With r2SCAN, we obtain for an isolated Ga atom dissolved interstitially in a-C:H (H atomic fraction 36%) (charge +1 e, most stable site in each amorphous cell, cell-averaged) (remark: this method missed its lab check; the glass is a bond-switching model) a distance from Ga to its nearest neighbor of 1.71 Å. Calculations on substitutional Ga on the Ge site at the 30° Shockley partial dislocation in germanium (Ge) (space group Fd3̄m) (Burgers vector 1/6⟨112⟩, line along ⟨110⟩, glide plane (111), core structure: glide set, with its core atoms paired along the line, one defect per 16.1 Å of line) with r2SCAN yield a nearest-neighbor distance of Ga at the dislocation core, charge state -1 of 2.41 Å, a net atomic charge of Ga at the dislocation core from Löwdin population analysis, charge state -1 of -0.10 e, a separation between the most favourable binding site and the centre of the dislocation core in charge state -1 of 3.3 Å and an excess Voronoi volume, in the undecorated dislocation core, of the lowest-energy site for defect charge -1 of 5.8 %.